Simulation summary

Task: estimate the DFT-HSE06 result for Pd3Ag2Sn (space group P2/m).
Answer: N(E) within ~0.4 eV of EF 0.258 states/eV per atom

Q: What does v2-sregTM give for neutral carbon in an interstitial position in cubic Nb3Ru (space group Pm-3n, #223) (periodic cell with 32 atoms)?
A: The N(E) within ~0.4 eV of EF is 0.749 states/eV per atom.